Calculated properties

DFT-PBEsol predicts that a (112̄0)-oriented surface of rhombohedral Pd₂NiAu in R3̄m (film 9.6 angstroms in thickness) has a density of states within about 0.2 eV of the Fermi level of 1.372 states/eV per atom and a largest spin moment on one atom of 0.952 μB. DFT-PBEsol predicts that orthorhombic Ti₅Sb in Cmmm has a density of states within about 0.2 eV of the Fermi level of 1.166 states/eV per atom, a shear modulus (Hill average) of 52.01 GPa, a Young's modulus (Hill average) of 136.8 GPa, a Poisson's ratio (Hill average) of 0.315, a longitudinal speed of sound in a polycrystal of 5.742 km/s and a transverse speed of sound in a polycrystal of 2.986 km/s. DFT-r2SCAN gives a (1 0 1)-oriented surface of eta-Mn₃N₂ in I4/mmm (film 10.9 angstroms in thickness) (remark: not the ground state) a density of states within about 0.2 eV of the Fermi level of 0.555 states/eV per atom, a spin polarisation near the Fermi level of 7.59 % and a largest spin moment on one atom of 3.688 μB. DFT-r2SCAN predicts that a thin film exposing the (001) face of YMnGe (~14 Å thick, indexed on the ordered crystal's axes, outermost Y replaced by Ga) has a density of states within about 0.2 eV of the Fermi level of 0.631 states/eV per atom, a spin polarisation near the Fermi level of 4.97 % and a largest spin moment on one atom of 3.477 μB. BEEF-vdW predicts that a (1 0 0)-oriented surface of monoclinic Pt₆Ni₅Al in C2/m (film 6.5 angstroms in thickness) has a density of states within about 0.2 eV of the Fermi level of 1.271 states/eV per atom, a spin polarisation near the Fermi level of -60.27 % and a largest spin moment on one atom of 0.799 μB. PBEsol+D3(BJ) predicts that cubic PuGe₃ in Pm3̄m (remark: not the ground state) has a density of states within about 0.2 eV of the Fermi level of 1.598 states/eV per atom, a mean Fermi velocity of 2.103 10⁵ m/s, a spin polarisation near the Fermi level of 61.56 % and a largest spin moment on one atom of 4.569 μB. WC predicts that a (1 0 0)-oriented surface of orthorhombic CoPt₂Cu₄ in Immm (film 5.3 angstroms in thickness) has a density of states within about 0.2 eV of the Fermi level of 0.850 states/eV per atom, a spin polarisation near the Fermi level of -65.48 % and a largest spin moment on one atom of 1.997 μB. DFT-HSE06 gives a (1 0 0)-oriented surface of tetragonal Cu₈P in I4/mmm (film 11.3 angstroms in thickness) a density of states within about 0.2 eV of the Fermi level of 0.247 states/eV per atom.